Simulation summary

Compound  Symmetry  System  Theory  Remark  Result
step in which adsorbed Mo(CH3)F4 and adsorbed H react to give adsorbed MoF4 and adsorbed CH4 on Mo(110)  -  -  harmonic transition-state theory on rev-vdW-DF2  this method missed its lab check on barriers; only an estimate, as no saddle converged  log10 of the forward rate constant in s⁻¹ (200 °C, per site at unit coverages) 0.6; log10 of the forward rate constant in s⁻¹ (300 °C, per site at unit coverages) 2.8; log10 of the forward rate constant in s⁻¹ (400 °C, per site at unit coverages) 4.4; log10 of the backward rate constant in s⁻¹ (300 °C, per site at unit coverages) -0.4
RuSi  Pm-3m  oxygen atoms inserted at random interstitial positions, 2.8 for every 100 atomic sites of the perfect crystal  PBEsol  -  shortest distance from O to the nearest O 3.45 Å; shortest distance from O to the nearest Ru 2.01 Å; shortest distance from O to the nearest Si 1.73 Å; shortest distance from Ru to the nearest Ru 2.73 Å; shortest distance from Ru to the nearest Si 2.31 Å; shortest distance from Si to the nearest Si 2.55 Å
a free-standing (011) film of 2 cation layers cut from polar orthorhombic (Pmn21) HfO2  -  indexed on a 3.4 × 5.1 × 3.8 Å cell, bare, faces named by its polarization as cut  r²SCAN+rVV10  not checked against measurements; the film left that phase as it relaxed, and what it became depends on the search  excess energy per surface area (mean of both faces, relative to the crystal) 1.347 J/m²; energy relative to the bulk monoclinic (P21/c) phase 1022.6 meV per cation; vacuum level at the polarization's positive face minus that at its negative face 0.00 eV
the gas-phase reaction Zr(MeCp)2Me(OMe) + HF → Zr(MeCp)MeF(OMe) + MeCpH  -  -  ωB97M-V//PBE0-D3(BJ)  not checked against measurements  reaction enthalpy at 298 K -29.2 kJ/mol; Gibbs energy of reaction at 298 K and 1 bar -50 kJ/mol; Gibbs energy of reaction at 500 K and 1 bar -63 kJ/mol; Gibbs energy of reaction at 700 K and 1 bar -76 kJ/mol